ruthenium tetraoxide (RuO₄) (space group C2/c), -1.6% uniaxial strain along [001] by HSE06@PBE => calculated band gap 3.66 eV